Computed values

At the LDA level, P42/nmc tetragonal HfO₂, Ba on 6.25% of cation sites, compensating O vacancies on 3.12% of O sites (lattice-matched to the polar phase's (001) plane under +2% biaxial strain, own minimum-energy orientation, cation disorder from a single Hf₃₀Ba₂O₆₂ SQS) (remark: not checked against measurements; the tetragonal cell is distorted, and is tetragonal only on average) shows a mean optical permittivity of 5.05. According to PBEsol, Gd/Ta co-doped tetragonal HfO₂ (P42/nmc) with 3.12% Gd and 3.12% Ta on the cation sites (unstressed, disorder represented by a single Hf₃₀GdTaO₆₄ quasirandom cell) (remark: not checked against measurements; the tetragonal cell is distorted, and is tetragonal only on average; the cell is held, and may deform if free; the atoms moved further after the cell was relaxed, which leaves some stress) has a mean optical permittivity of 5.17. At the r2SCAN level, HfO₂:Y,Nb (6.25 and 6.25 cat%, respectively) in the monoclinic P21/c phase (unstressed, disorder represented by a single Hf₂₈Y₂Nb₂O₆₄ quasirandom cell) (remark: not checked against measurements) shows a mean optical permittivity of 4.63. According to HSE06, monoclinic (P21/c) ZrO2 with Y on 6.25% of the cation sites, Ge on 3.12% of the cation sites and compensating vacancies on 1.56% of the O sites (stress-free, one quasi-random Zr29Y2GeO63 cell) (remark: not checked against measurements) has a mean optical permittivity of 4.40. According to LDA, Ce-substituted HfO₂ with the tetragonal P42/nmc structure and an Ce cation fraction of 6.25% (lattice-matched to the polar phase's (001) plane under 0% biaxial strain, own minimum-energy orientation, cation disorder from a single Hf₃₀Ce₂O₆₄ SQS) (remark: not checked against measurements) has a mean optical permittivity of 5.38. At the LDA level, polar orthorhombic (Pca21) HfO₂ with Sc on 6.25% of the cation sites and W on 3.12% of the cation sites (unstressed, disorder represented by a single Hf₂₉Sc₂WO₆₄ quasirandom cell) (remark: not checked against measurements) shows a mean optical permittivity of 5.26. At the r2SCAN+rVV10 level, Lu/Ta co-doped tetragonal HfO₂ (P42/nmc) with 6.25% Lu and 6.25% Ta on the cation sites (unstressed, disorder represented by a single Hf₂₈Lu₂Ta₂O₆₄ quasirandom cell) (remark: not checked against measurements; the tetragonal cell is distorted, and is tetragonal only on average) shows a mean optical permittivity of 4.76. According to r2SCAN, tetragonal Hf₀.₅Zr₀.₅O₂ (P42/nmc) (lattice-matched to the polar phase's (001) plane under +1% biaxial strain, own minimum-energy orientation, cation disorder from a single Hf₁₆Zr₁₆O₆₄ SQS) (remark: not checked against measurements) has a mean optical permittivity of 4.87. At the LDA level, P42/nmc tetragonal Hf₀.₅Zr₀.₅O₂, Ga on 6.25% of cation sites, compensating O vacancies on 1.56% of O sites (unstressed, disorder represented by a single Hf₁₅Zr₁₅Ga₂O₆₃ quasirandom cell) (remark: not checked against measurements) shows a mean optical permittivity of 5.33. At the r2SCAN level, polar o-HfO₂ with 6.25% of the cations replaced by Ca and 3.12% of the O sites left vacant as compensation (unstressed, disorder represented by a single Hf₃₀Ca₂O₆₂ quasirandom cell) (remark: not checked against measurements) shows a mean optical permittivity of 4.58. According to HSE06, monoclinic (P21/c) HfO2 with Ni on 6.25% of the cation sites and compensating vacancies on 3.12% of the O sites (stress-free, one quasi-random Hf30Ni2O62 cell) (remark: not checked against measurements) has a mean optical permittivity of 4.20. According to r2SCAN+rVV10, HfO₂ in the tetragonal P42/nmc structure with Nb replacing 12.5% of the cations and N replacing 6.25% of the anions (unstressed, disorder represented by a single Hf₂₈Nb₄O₆₀N₄ quasirandom cell) (remark: not checked against measurements; the tetragonal cell is distorted, and is tetragonal only on average) has a mean optical permittivity of 5.13.